Q: What does r2SCAN+rVV10 give for Ta7S12 (C2/m, #12) (remark: the magnetic order is undecided)?
A: The maximum local magnetic moment is 0.44 μ_B, the saturation magnetisation μ_0M_s is 0.00 T, the unsigned degree of spin polarisation at EF is 0.00 % and the min(E_non-FM) − EFM is 0.0 meV per magnetic atom.

Q: What does HSE06 give for wolframite-type scandium tantalate?
A: The calculated lowest direct bandgap is 5.83 eV.

Task: estimate the r2SCAN result for Heusler SnMnNi2.
Answer: mass per unit volume 8.86 g/cm^3, decomposition energy (negative if stable) 10 meV atom⁻¹, cohesive energy 4.19 eV/atom and DOS(EF) 0.50 per eV per atom

Task: estimate the r2SCAN result for Sc7Zr11HgB34Bi (P3m1).
Answer: mass per unit volume 5.88 g/cm^3, decomposition energy (negative if stable) 30 meV atom⁻¹, cohesive energy 6.59 eV/atom and DOS(EF) 0.21 per eV per atom